{"formula": "rhombohedral CrVCSi", "sg": "R3m", "case": "Ta on the vanadium site (Ta_V), with 25% tantalum", "xc": "r²SCAN", "density of states within about 0.4 eV of the Fermi level [states/eV per atom]": 0.513, "spin polarisation near the Fermi level [%]": 9.50, "net spin moment of the cell [μB]": 10.87, "largest spin moment on one atom [μB]": 2.656}
{"formula": "HfZrGe2O8", "sg": "I-4m2", "xc": "PBEsol", "volume [Å³/atom]": 11.6}
{"formula": "CuIn4", "sg": "Ccce", "xc": "PET-MAD-S 1.6 (machine-learned potential)", "bulk modulus [GPa]": 40}
{"formula": "rocksalt lead telluride", "case": "(110) surface plane, t_film = 9.1 Å", "xc": "PBEsol", "mean distance to the nearest neighbour [Å]": 3.040, "distance between the film's outermost nuclei [Å]": 7.102, "shortest distance between two atoms [Å]": 3.033}
{"formula": "hcp iron", "sg": "P6_3/mmc", "case": "(0001) surface plane, t_film = 5.8 Å", "xc": "rSCAN", "remark": "doubtful", "density of states within about 0.2 eV of the Fermi level [states/eV per atom]": 1.215}
{"formula": "orthorhombic WTi2Si6", "sg": "C222", "case": "neutral Ti on the W site (Ti_W), 36-atom supercell, elemental reference states", "xc": "optB88-vdW", "remark": "doubtful: it includes the strain energy of another functional's geometry", "formation energy [eV]": -0.61}
{"formula": "monoclinic Bi2Sb2S3Te3", "sg": "Cm", "xc": "PBE+D3(BJ)", "lattice constant a [Å]": 19.39, "lattice constant b [Å]": 4.131, "lattice constant c [Å]": 7.165, "density [g/cm³]": 6.645, "mean distance to the nearest neighbour [Å]": 2.802, "β of the conventional cell [°]": 96.77}
{"formula": "cubic AgOsYLu", "sg": "F-43m", "xc": "PBEsol", "elastic constant C44 [GPa]": 53.84, "Poisson's ratio (Hill average)": 0.328, "longitudinal speed of sound in a polycrystal [km/s]": 3.896, "transverse speed of sound in a polycrystal [km/s]": 1.973, "elastic Debye temperature [K]": 242.8}